Simulation summary

When a neutral native chromium interstitial in rhombohedral GeCrTe3 (R-3) (30-atom supercell) is calculated with rev-vdW-DF2 (remark: doubtful: the moment doesn't fit the electron count, so bands are partly filled on this k-mesh), the net μ_spin per cell is 20.21 Bohr magnetons and the highest spin magnetic moment among all atomic sites is 3.154 Bohr magnetons.
When a neutral Ga vacancy in zinc-blende GaP (F-43m) (32-atom cell) is calculated with DFT-PBE (remark: doubtful: the moment doesn't fit the electron count, so bands are partly filled on this k-mesh), the net μ_spin per cell is 1.883 Bohr magnetons and the highest spin magnetic moment among all atomic sites is 0.172 Bohr magnetons.
When a tantalum dopant on a tungsten site in trigonal WMoSe3Te (P3m1) (1-in-4 replacement) is calculated with PBE0 (remark: doubtful), the net μ_spin per cell is 0.500 Bohr magnetons and the highest spin magnetic moment among all atomic sites is 0.094 Bohr magnetons.
We ran HSEsol on a nitrogen dopant on an oxygen site (site 2 of 6) in trigonal Mg3CdZn2O6 (P3m1) (16.7% N doping) (remark: doubtful) and found that its net μ_spin per cell is 0.998 Bohr magnetons and its highest spin magnetic moment among all atomic sites is 0.664 Bohr magnetons.
We ran r²SCAN+D3(BJ) on a phosphorus dopant on a sulfur site in trigonal ordered HfS0.5Se1.5 (P3m1) (1-in-4 replacement) (remark: doubtful) and found that its net μ_spin per cell is 0.222 Bohr magnetons and its highest spin magnetic moment among all atomic sites is 0.031 Bohr magnetons.
We ran RPBE on I substituting for S in S (P3221) (1 in 27) and found that its net μ_spin per cell is 1 Bohr magnetons and its highest spin magnetic moment among all atomic sites is 0.161 Bohr magnetons.
We ran RPBE on a neutral Zn vacancy (site 5 of 5) in MgZn5O6 (Cm) (36-atom cell) and found that its net μ_spin per cell is 1.958 Bohr magnetons and its highest spin magnetic moment among all atomic sites is 0.295 Bohr magnetons.
When an iron dopant on a magnesium site in tetragonal ordered Mg0.5Zn0.5Se (P-4m2) (25% Fe doping) is calculated with DFT-PBE, the net μ_spin per cell is 4 Bohr magnetons and the highest spin magnetic moment among all atomic sites is 3.307 Bohr magnetons.
When an antimony dopant on a selenium site (next to 1 Hg and 3 Mg) in trigonal ordered Mg0.5Hg0.5Se (P3m1) (12.5% Sb doping) is calculated with AM05 (remark: doubtful: the moment doesn't fit the electron count, so bands are partly filled on this k-mesh), the net μ_spin per cell is 0.579 Bohr magnetons and the highest spin magnetic moment among all atomic sites is 0.291 Bohr magnetons.
We ran DFT (LDA) on a sulfur dopant on a chlorine site (13-fold site) in tetragonal BaCaF2Cl2 (P4mm) (25% S doping) and found that its net μ_spin per cell is 1 Bohr magnetons and its highest spin magnetic moment among all atomic sites is 0.405 Bohr magnetons.
When neutral hydrogen at an interstitial site in fluorite-type SrCl2 (Fm-3m) (24-atom supercell) is calculated with DFT (LDA), the net μ_spin per cell is 1 Bohr magnetons and the highest spin magnetic moment among all atomic sites is 0.477 Bohr magnetons.
When a neutral carbon monovacancy in a sheet of GeC (32-atom supercell) is calculated with RPBE+D3 (remark: doubtful), the net μ_spin per cell is 0.500 Bohr magnetons and the highest spin magnetic moment among all atomic sites is 0.065 Bohr magnetons.